First-principles data

At the r2SCAN level, the (11-20) NiMgKO<sub>6</sub>I surface (space group P312, #149) (10.4 Å thick film) shows a surface energy of 0.96 J/m².
According to LDA, the (100) NbAsP surface (space group C2/m, #12) (12.1 Å thick film) (remark: doubtful: it includes the strain energy of another functional's geometry) has a surface energy of 1.80 J/m².
According to PBE, the (001) FeAsS surface (space group P2<sub>1</sub>/c, #14) (7.9 Å thick film) (remark: doubtful: it includes the strain energy of another functional's geometry) has a surface energy of 1.30 J/m².
According to r2SCAN, the (110) chalcopyrite InAgTe<sub>2</sub> surface (4.5 Å thick film) has a surface energy of 0.26 J/m².
At the r2SCAN level, the (10-10) AuMg<sub>5</sub> surface (space group R32, #155) (9.3 Å thick film) (remark: doubtful: it includes the strain energy of another functional's geometry) shows a surface energy of 0.73 J/m².
According to PET-OMAD-S (machine-learned potential), the (11-20) ZnCd<sub>4</sub>Te<sub>5</sub> surface (space group R3m, #160) (4.5 Å thick film) has a surface energy of 0.22 J/m².
At the PET-MAD-S 1.6 (machine-learned potential) level, the (100) surface of Zn5S4Se (space group Imm2) (7.7 Å film) shows a surface energy of 0.50 J/m².
At the rev-vdW-DF2 level, the (110) TaZr<sub>4</sub>C<sub>5</sub> surface (space group I4/mmm, #139) (6.9 Å thick film) (remark: doubtful: it includes the strain energy of another functional's geometry) shows a surface energy of 1.86 J/m².
At the PBEsol level, the (110) surface of BN (space group F-43m) (11.5 Å film) (remark: doubtful: it includes the strain energy of another functional's geometry) shows a surface energy of 3.13 J/m².
At the revPBE level, the (110) TiS<sub>2</sub> surface (space group I-42d, #122) (9.6 Å thick film) (remark: doubtful: it includes the strain energy of another functional's geometry) shows a surface energy of -0.04 J/m².
At the PET-MAD-S 1.6 (machine-learned potential) level, the (010) TiZrHfN<sub>3</sub> surface (space group Imm2, #44) (8.9 Å thick film) shows a surface energy of 1.36 J/m².
At the rigid-ion Morse (force field) level, the (100) TiZrSr<sub>2</sub>O<sub>6</sub> surface (space group I4/m, #87) (11.2 Å thick film) shows a surface energy of 1.73 J/m².
At the LDA level, the (11-20) surface of In2S3 (space group R-3) (6.5 Å film) shows a surface energy of 0.42 J/m².
At the PBE level, the (010) WP<sub>2</sub> surface (space group Cmc2<sub>1</sub>, #36) (16.7 Å thick film) (remark: doubtful: it includes the strain energy of another functional's geometry) shows a surface energy of 1.42 J/m².
At the LDA level, the (100) NbAs surface (space group I4<sub>1</sub>md, #109) (6.9 Å thick film) (remark: doubtful: it includes the strain energy of another functional's geometry) shows a surface energy of 2.57 J/m².
According to MACE-MPA-0 (machine-learned potential), the (100) Al<sub>2</sub>PAs surface (space group Pmn2<sub>1</sub>, #31) (5.9 Å thick film) has a surface energy of 0.73 J/m².
According to r2SCAN, the (11-20) GaBP<sub>2</sub> surface (space group R3m, #160) (5.3 Å thick film) has a surface energy of 0.93 J/m².
At the PBE level, the (11-20) HgCdS<sub>2</sub> surface (space group R3m, #160) (6.3 Å thick film) shows a surface energy of 0.29 J/m².
At the RPBE level, the (110) zinc blende InSb surface (9.1 Å thick film) (remark: doubtful: it includes the strain energy of another functional's geometry) shows a surface energy of 0.27 J/m².
At the PBEsol+D3 level, the (11-20) AlGaNAs surface (space group P3m1, #156) (3.6 Å thick film) (remark: doubtful: it includes the strain energy of another functional's geometry) shows a surface energy of 0.46 J/m².
At the vdW-DF-C09 level, the (11-20) MgGeN<sub>2</sub> surface (space group P3m1, #156) (12.8 Å thick film) (remark: doubtful: it includes the strain energy of another functional's geometry) shows a surface energy of 1.38 J/m².
According to r2SCAN, the (010) GaIn<sub>3</sub>P<sub>4</sub> surface (space group Cm, #8) (6.1 Å thick film) has a surface energy of 0.78 J/m².
At the PBE level, the (001) surface of Mn2CoO3 (space group Immm) (8.9 Å film) (remark: doubtful: it includes the strain energy of another functional's geometry) shows a surface energy of 1.48 J/m².
At the WC level, the (001) surface of scheelite SrWO4 (space group I41/a) (11.8 Å film) (remark: doubtful: it includes the strain energy of another functional's geometry) shows a surface energy of 0.53 J/m².